Q: What does r2SCAN meta-GGA give for the O site occupied by Cl in a stack of amorphous HfO$_2$ between two W(110) contacts with an extra 6.2 O per nm² (mixed Hf/W site (1 Hf, 2 W), 1.6 Å from the electrode's outermost plane at interface 1, 8.8×10¹³ cm⁻²) (remark: one site in one model; includes a wider rearrangement of the stack; not checked against measurements)?
A: The E$_f$ at the electrode's E$_F$ (Cl$_2$ and O$_2$ molecule references) is 4.74 eV.

Task: estimate the HSE06 hybrid DFT result for interstitial H in a stack of orthorhombic Hf0.5Zr0.5O2 between W(001) electrodes (1.4 Å from the electrode's outer plane at interface 1, 7.5×10¹³ per cm²) (remark: one site in one model; not checked against measurements).
Answer: defect formation energy for electrons exchanged with the electrode Fermi level, with respect to H$_2$ molecules -0.76 eV

Task: estimate the DFT (PBEsol) result for O interstitial in a stack of monoclinic HfO$_2$(010) between two TiN(001) electrodes (d = 2.1 Å from the electrode's outermost plane, interface 1, 9.4×10¹³ cm^-2) (remark: one site in one model; the defect moves or rebonds away from this site; includes another atom's leaving its site; includes a wider rearrangement of the stack; not checked against measurements).
Answer: defect formation energy for electrons exchanged with the electrode Fermi level, with respect to O$_2$ molecules -5.50 eV

Task: estimate the DFT (PBEsol) result for a Ru vacancy in a stack of amorphous SiO2 between Ru(0001) electrodes with 1.1 more O per nm² (at a depth of 4.2 Å into the electrode from interface 1, bonded to 12 Ru, 10.5×10¹³ cm⁻²) (remark: one site in one model; not checked against measurements).
Answer: formation energy at the electrode's Fermi level (against hcp Ru) 3.04 eV

Task: estimate the LAK result for interstitial F in a stack of monoclinic ZrO2(010) between TiN(001) electrodes with 5.5 more O per nm² (2.1 Å from the electrode's outer plane at interface 1, 9.2×10¹³ per cm²) (remark: one site in one model; includes a wider rearrangement of the stack; not checked against measurements).
Answer: defect formation energy for electrons exchanged with the electrode Fermi level, with respect to F$_2$ molecules -3.08 eV

Task: estimate the LAK result for an O vacancy in a sandwich of amorphous HfO$_2$ between Ti$_3$AlC(001) electrodes (interface #1, 7.0 Å from the electrode's outermost atomic layer, in amorphous HfO$_2$, CN = 4 (Hf), 7.2×10¹³/cm²) (remark: one site in one model; not checked against measurements).
Answer: defect formation energy for electrons exchanged with the electrode Fermi level, with respect to O$_2$ molecules 6.39 eV, energy cost of moving oxygen from this site to an interstitial site deep in the electrode (negative when favourable) 2.33 eV, energy to transfer this site's O onto an already vacant C site of the electrode (negative if energetically favourable) 0.93 eV and energy cost of taking O from this site to the nearer interface (negative = energy gain) 1.68 eV

Q: What does LAK give for oxygen vacancy in TiN(001)/a-Ta$_2$O$_5$/TiN(001) stack with 5.2 extra O atoms per nm² (mixed Ta/Ti site (1 Ta, 1 Ti), 2.0 Å from the electrode's outermost plane at interface 1, 8.6×10¹³ cm⁻²) (remark: one site in one model; not checked against measurements)?
A: The defect formation energy for electrons exchanged with the electrode Fermi level, with respect to O$_2$ molecules is 4.22 eV, the gettering energy of this site's O into the electrode on an inner N site, the N moving towards the interface or into it (negative if exothermic) is 4.57 eV, the energy to transfer this site's O onto an already vacant N site of the electrode (negative if energetically favourable) is -0.38 eV and the energy cost of taking O from this site to the nearer interface (negative = energy gain) is 2.65 eV.

Q: What does DFT (PBEsol) give for interstitial H in a stack of orthorhombic Hf0.5Zr0.5O2 between TiN(111) electrodes (d = 1.8 Å from the electrode's outermost plane, interface 2, 6.3×10¹³ cm^-2) (remark: one site in one model; not checked against measurements)?
A: The defect formation energy for electrons exchanged with the electrode Fermi level, with respect to H$_2$ molecules is -0.74 eV.

Task: estimate the HSE06 hybrid DFT result for Mg_Al in the Mo(110)/a-Al$_2$O$_3$/Mo(110) stack (at interface 1, 2.9 Å from the electrode's outer plane, bonded to 4 O, 8.9×10¹³ per cm²) (remark: one site in one model; includes another atom's leaving its site; includes a wider rearrangement of the stack; a hybrid's energy for a metal is a doubtful reference; not checked against measurements).
Answer: formation energy at the electrode's Fermi level (against hcp Mg and fcc Al) -0.03 eV

Q: What does DFT (PBEsol) give for interstitial H in a stack of amorphous HfO2 and amorphous SiO2 between TiN(001) electrodes with 1.7 more O per nm² (2.3 Å from the electrode's outer plane at interface 2 (with the amorphous SiO2), 8.6×10¹³ per cm²) (remark: one site in one model; its own relaxation would lower it; not checked against measurements)?
A: The defect formation energy for electrons exchanged with the electrode Fermi level, with respect to H$_2$ molecules is -0.26 eV.

Task: estimate the DFT (PBEsol) result for N in place of O in the a-HfO$_2$ stack between TaN(001) electrodes, with an added 4.8 O/nm² (mixed Hf/Ta site (2 Hf, 1 Ta), 2.1 Å from the electrode's outermost plane at interface 1, 8.0×10¹³ cm⁻²) (remark: one site in one model; includes a wider rearrangement of the stack; not checked against measurements).
Answer: E$_f$ at the electrode's E$_F$ (N$_2$ and O$_2$ molecule references) 2.90 eV

Task: estimate the r2SCAN meta-GGA result for Y-for-Si substitution in the Mo(110)/a-SiO$_2$/Mo(110) stack (excess O: 1.8 nm⁻²) (interface #1, 3.9 Å from the electrode's outermost atomic layer, in amorphous SiO$_2$, CN = 4 (O), 8.9×10¹³/cm²) (remark: one site in one model; the defect moves or rebonds away from this site; includes a wider rearrangement of the stack; not checked against measurements).
Answer: formation energy at the electrode's Fermi level (against hcp Y and Si) -4.12 eV